1. Na4Be4AsP3 (I4mm, no. 107): LDA (VWN) (remark: doubtful: it includes the strain energy of another functional's geometry) mixing energy relative to NaBeP and NaBeAs in the P4/nmm structure 1.625 meV per atom
2. Na4Be4As3P (I4mm, no. 107): AM05 (remark: doubtful: it includes the strain energy of another functional's geometry) mixing energy relative to NaBeP and NaBeAs in the P4/nmm structure 1.586 meV per atom